ωB97X-D3(BJ) predicts that an intermediate in the gas-phase exchange of ligands between HfI₄ and Al(C₂H₅)₃ to give Hf(C₂H₅)I₃ and Al(C₂H₅)₂I (2S+1 = 1, both reactant-side and product-side bonds present) has an aluminum–iodine distance for the bond that the reaction forms of 2.59 Å and an Al-I MBO (bond formed on reaction) of 0.72.